{"compound": "sphalerite-type CdTe", "system": "tellurium-site chlorine next to tellurium-site phosphorus, charge 0, atom: Cd with 1 P at 2.47 Å and 2 Te at 2.83 Å, 2.5 Å from the defect", "method": "HSE06 ΔSCF on r2SCAN geometries", "remark": "such values missed their lab check, which had only other elements", "Cd 3d core-level shift relative to the perfect crystal [eV]": 0.06}